First-principles data

- cubic Mg4 N4 Ti1 (#215): DFT-PBEsol volume 12 Å³ per atom